Simulation summary

[r²SCAN+rVV10] CuLaSe₃Sn [No. 11]: mean Bader charge (La) = 1.78 e, mean Bader charge (Cu) = 0.31 e, mean Bader charge (Sn) = 1.00 e, mean Bader charge (Se) = -1.03 e
[r²SCAN+rVV10] AsI₆K₂Na [No. 146]: mean Bader charge (K) = 0.86 e, mean Bader charge (Na) = 0.86 e, mean Bader charge (As) = 0.70 e, mean Bader charge (I) = -0.54 e
[r²SCAN+rVV10] Br₃P [No. 62]: mean Bader charge (P) = 0.93 e, mean Bader charge (Br) = -0.31 e
[r²SCAN+U] BiCr₂MnO₈ [No. 65]: mean Bader charge (Bi) = 2.66 e, mean Bader charge (Mn) = 2.05 e, mean Bader charge (Cr) = 2.01 e, mean Bader charge (O) = -1.09 e
[r²SCAN] O₁₃Pb₄Ta₂Ti₂ [No. 44]: mean Bader charge (Pb) = 1.40 e, mean Bader charge (Ti) = 2.38 e, mean Bader charge (Ta) = 3.04 e, mean Bader charge (O) = -1.26 e
[r²SCAN] V2Ni2Rh [C2/m]: mean Bader charge (V) = 1.00 e, mean Bader charge (Ni) = -0.51 e, mean Bader charge (Rh) = -0.99 e
[r²SCAN] RuTa₃Ti₂ [No. 194]: mean Bader charge (Ti) = 1.23 e, mean Bader charge (Ta) = -0.17 e, mean Bader charge (Ru) = -1.96 e
[r²SCAN] AsCeNTc [No. 129]: mean Bader charge (Ce) = 1.97 e, mean Bader charge (Tc) = 0.17 e, mean Bader charge (As) = -0.70 e, mean Bader charge (N) = -1.43 e
[r²SCAN+rVV10] K3YAc2S6 [C2/m]: mean Bader charge (K) = 0.81 e, mean Bader charge (Y) = 2.05 e, mean Bader charge (Ac) = 2.06 e, mean Bader charge (S) = -1.43 e
[r²SCAN] Ni₃RhSc₄ [No. 47]: mean Bader charge (Sc) = 1.51 e, mean Bader charge (Ni) = -1.43 e, mean Bader charge (Rh) = -1.74 e
[r²SCAN] MgO₅SiSn [No. 15]: mean Bader charge (Mg) = 1.79 e, mean Bader charge (Sn) = 2.65 e, mean Bader charge (Si) = 3.31 e, mean Bader charge (O) = -1.55 e
[r²SCAN+U] Cu₂IrK₂O₆ [No. 166]: mean Bader charge (K) = 0.86 e, mean Bader charge (Cu) = 0.96 e, mean Bader charge (Ir) = 2.33 e, mean Bader charge (O) = -1.00 e
[r²SCAN+rVV10] Ag₂MnSnTe₄ [No. 121]: mean Bader charge (Ag) = 0.13 e, mean Bader charge (Mn) = 0.96 e, mean Bader charge (Sn) = 0.82 e, mean Bader charge (Te) = -0.51 e
[r²SCAN] Ni₇Sn [No. 225]: mean Bader charge (Ni) = -0.08 e, mean Bader charge (Sn) = 0.57 e
[r²SCAN] Ca2Au7Ge [P-4m2]: mean Bader charge (Ca) = 1.49 e, mean Bader charge (Au) = -0.47 e, mean Bader charge (Ge) = 0.34 e
[r²SCAN] BaNbO₆V [No. 143]: mean Bader charge (Ba) = 1.71 e, mean Bader charge (Nb) = 2.79 e, mean Bader charge (V) = 2.34 e, mean Bader charge (O) = -1.14 e